DFT results

1. Sn2Ge3Se2Te3 (space group Cm), +1.5% biaxial strain in the (001) plane: PET-OMAD-S (machine-learned potential) total energy per atom referenced to zero strain 2.744 meV atom⁻¹, mean biaxial stress (tension positive) 1.058 GPa
2. GeSi2O6 (space group C2), [001] axis strained by +2%, remaining dimensions unchanged: PET-OMat-S (machine-learned potential) total energy per atom referenced to zero strain 1.640 meV atom⁻¹, uniaxial tensile stress (negative in compression) 1.893 GPa
3. ordered In0.75Ga0.25Se, 2D sheet, uniaxially strained in-plane by +4.8%, normal to a shortest lattice vector, remaining dimensions unchanged: PBE total energy per atom referenced to zero strain 11.68 meV atom⁻¹, uniaxial membrane stress (negative in compression) 2.323 N/m
4. TiO2 (space group P3221), +0.8% (0001) biaxial strain: GFN1-xTB (tight binding) total energy per atom referenced to zero strain 0.390 meV atom⁻¹, mean biaxial stress (tension positive) 0.473 GPa
5. Fe2Pt3Ni3 (space group P4mm), -1% uniaxial strain along [001]: EAM (force field) total energy per atom referenced to zero strain 0.148 meV atom⁻¹, uniaxial tensile stress (negative in compression) -0.398 GPa
6. FeGeSi (space group Fmmm), -1.5% (001) biaxial strain: MACE-MPA-0 (machine-learned potential) total energy per atom referenced to zero strain 5.425 meV atom⁻¹, mean biaxial stress (tension positive) -4.473 GPa
7. ordered InTe0.5S0.5 (space group Fmmm), +1.2% [100]/[010] shear strain: PBE total energy per atom referenced to zero strain 0.143 meV atom⁻¹, σ_shear 0.084 GPa
8. PbMg2SeTe2 (space group Imm2), [010] axis strained by +2%, remaining dimensions unchanged: PBEsol total energy per atom referenced to zero strain 2.095 meV atom⁻¹, uniaxial tensile stress (negative in compression) 0.967 GPa